Simulation summary

Ca4S3 (R-3m), (10-11) surface, 6.8 Å film; GGA-PBEsol; surface energy 1.0 J/m²
ZrCu7Al5 (Cm), neutral antisite zirconium on the aluminum sublattice (next to 5 Al, 8 Cu and 1 Zr), 26-atom supercell; DFT-LDA; density of states within about 0.4 eV of the Fermi level 0.349 states/eV per atom
ScInAlN3 (P2/m); r²SCAN; lattice constant a 5.427 Å; lattice constant b 3.129 Å; lattice constant c 7.666 Å
TcCl3 (R-3m), Te substituting for Cl (site 2 of 3), 1 in 18; optB86b-vdW; calculated gap between filled and empty levels 0.051 eV
Sc3RhNi2Si3 (Amm2); r²SCAN; formation energy -0.9 eV per atom
titanium (P6/mmm); HSE; density of states within about 0.4 eV of the Fermi level 0.640 states/eV per atom
Sc3RuCo2Sn3(10-10) slab (P-62m), 12.8 Å thick film; BEEF-vdW; work function 4.2 eV
tetragonal diiron boride, neutral antisite iron on the boron sublattice, 24-atom supercell; GGA-PBEsol; mean outward shift of the defect site's first shell of neighbours 0.067 Å; largest shift of a host atom 0.085 Å
lanthanum sulfide (R-3c); HSE; bulk modulus 60 GPa
K3TaSeTe3 (R3m), Sb substituting for Te, 1 in 12; r²SCAN; substitution energy 2.2 eV
Ti6Co5 (Cmmm), neutral interstitial titanium, 33-atom host supercell, Ti-rich regime; GGA-PBEsol; formation energy -0.2 eV
Mg3Pd(11-20) slab (P6_3/mmc), 4.6 Å thick film; GGA-PBEsol (remark: doubtful); density of states within about 0.2 eV of the Fermi level 0.449 states/eV per atom
AlVO4 (Cmcm), (110) surface, 4.5 Å film; GGA-PBEsol; electron affinity 6.2 eV
Fe3Al (I4/mmm); r²SCAN; density of states within about 0.2 eV of the Fermi level 0.802 states/eV per atom; spin polarisation near the Fermi level -49.76 %; largest spin moment on one atom 2.519 μB; vs lab value: Fe3Al (phase not stated): ordered moment 1.46 μB (for Fe, Fe_A site, simple-cubic sublattice, neutron diffraction)
In4Al3P5Sb2 (Cm), Ga substituting for Al (site 3 of 3), 16.7% Ga; HSE; lattice constant a 18.13 Å; lattice constant b 4.167 Å; lattice constant c 10.23 Å; mean distance from the doped site to its 4 nearest neighbours 2.505 Å; change in volume per atom -0.051 %
Pt10GeSi4 (C2/m); r2SCAN+SOC; density of states within about 0.4 eV of the Fermi level 0.262 states/eV per atom
Ta2VN3 (R32); DFT-LDA; volume 10 Å³ per atom
YSc6GaN8 (Pmm2), neutral scandium-site vacancy (site 5 of 6), 32-atom supercell; GGA-PBEsol; calculated widest gap near the Fermi level 0.332 eV; calculated gap between filled and empty levels 0.000 eV
ScPt2Si2 (P4/nmm), titanium substitutional on scandium, 1 of 8 replaced; r2SCAN+SOC; density of states within about 0.4 eV of the Fermi level 0.402 states/eV per atom
SrAu2SiSe4 (I222), (100) surface, 9.8 Å film; r²SCAN; calculated smallest direct gap 1.973 eV
CoNiCu2 (P-6m2), Zn substituting for Cu (next to 6 Cu and 6 Ni), 6.25% Zn; r²SCAN; lattice constant a 2.479 Å; lattice constant c 16.72 Å; mean distance from the doped site to its 12 nearest neighbours 2.496 Å; change in volume per atom 0.390 %
MgAg2GeO4 (I-4); vdW-DF-C09 (remark: doubtful: the gap is so narrow that the bands may be inverted); electron effective mass 0.22 electron masses
Ni6SnTe2(100) slab (I4mm), 3.7 Å thick film; optB88-vdW; density of states within about 0.2 eV of the Fermi level 1.191 states/eV per atom
In4P2AsSb (P3m1); GGA-PBEsol; calculated gap between filled and empty levels 0.000 eV